## CaSnPbCl$_{6}$ (space group #149), biaxially strained by -1.2% in the (0001) plane
DFT-PBEsol results
atomic volume: 29.0 Å³/atom